{"compound": "Al3Sc", "space_group": "Pm-3m", "system": "randomly placed Ge atoms on Al sites, 2.9 per 100 lattice sites, or 4% of the Al sites", "method": "LDA on PBEsol geometries", "density of states at the Fermi level [states/(eV atom)]": 0.36}